Pt$_5$Cr [P4/mmm] by mBEEF (remark: doubtful: it includes the strain energy of another functional's geometry) -> formation energy per atom -0.13 eV atom⁻¹
Mg$_3$BeS$_4$ [I-42m] by vdW-DF2 -> formation energy per atom -1.62 eV atom⁻¹
Cd$_6$HgS$_7$ [R3m] by GAM (remark: doubtful: it includes the strain energy of another functional's geometry) -> formation energy per atom -0.46 eV atom⁻¹
In$_2$AgPSe$_2$ [I-4m2] by PET-OMat-S (machine-learned potential) -> formation energy per atom -0.36 eV atom⁻¹
Al$_3$Co$_6$Y$_2$B [P-6m2] by LDA (remark: doubtful: it includes the strain energy of another functional's geometry) -> formation energy per atom -0.41 eV atom⁻¹
Mo$_2$Nb$_4$C$_3$ [P3m1] by PET-OMat-S (machine-learned potential) -> formation energy per atom -0.39 eV atom⁻¹
Zr3TiC2Sn2 [P3m1] by GGA-PBEsol -> formation energy per atom -0.86 eV atom⁻¹
InSb$_3$STe$_5$ [Cm] by BEEF-vdW -> formation energy per atom -0.18 eV atom⁻¹
Ti4CrNi3 [P4/mmm] by PET-OMat-S (machine-learned potential) -> formation energy per atom -0.29 eV atom⁻¹
ScCu5 [F-43m] by r²SCAN -> formation energy per atom -0.17 eV atom⁻¹
InV$_2$Ge [P4/mmm] by LDA (remark: doubtful: it includes the strain energy of another functional's geometry) -> formation energy per atom 0.02 eV atom⁻¹
Au2CdSiSe4 [I-42m] by MS0 -> formation energy per atom -0.18 eV atom⁻¹
cubic InSc$_3$ by optPBE-vdW -> formation energy per atom -0.27 eV atom⁻¹
Nb₆GaSn [Pm3̄, cubic] by PET-MAD-S 1.6 (machine-learned potential) -> formation energy per atom -0.23 eV atom⁻¹
Pd$_3$RuGeSi$_3$ [R3] by LDA (remark: doubtful: it includes the strain energy of another functional's geometry) -> formation energy per atom -0.49 eV atom⁻¹
CaVO2 [C2/m] by GGA-PBEsol -> formation energy per atom -2.39 eV atom⁻¹